DFT results

compound; space group; system; method; Seebeck coefficient calculated with AMSET at 900 K and an electron concentration of 10¹⁹ cm⁻³ [μV/K]; AMSET-calculated power factor (PF) at 900 K, maximised over electron concentration [μW/(cm K²)]; AMSET-calculated best-axis power factor (PF) at 900 K, maximized over electron concentration [μW/(cm K²)]; ratio of the maximum n-type power factor along the best axis to the worst-axis power factor at the same carrier concentration (AMSET, 900 K); peak n-type ZT at 900 K with an assumed lattice thermal conductivity
ordered In0.5Ga1.5O3; R3; temperature: 900, bands: hse06, carriers: electrons, doping: 19; AMSET without the carriers' screening of phonons (r2SCAN's bands fitted to HSE06's, with spin-orbit coupling); -240; 2.6; 2.7; 1.0; 0.19